Crystal & System & Functional & Remark & Adsorption energy penalty vs. the clean surface (positive = weaker binding) [eV] \\
\hline
CH$_3$O adsorbed on Ru(0001) precovered with 2,3-dimethylbutadiene at 1.3 molecules per nm² & 1.59 nm² cell, dmbd: 2,3-dimethylbutadiene & RPBE//rev-vdW-DF2 & the same calculation in rev-vdW-DF2 missed its lab check on clean surfaces; the clean surface's cell may differ in width & 0.10 \\
N$_2$H$_4$ adsorbed on Mo(110) with an Cl precoverage of 5.3 nm⁻² & 1.12 nm² surface supercell & optB88-vdW//rev-vdW-DF2 & the same calculation in rev-vdW-DF2 missed its lab check on clean surfaces & 0.22 \\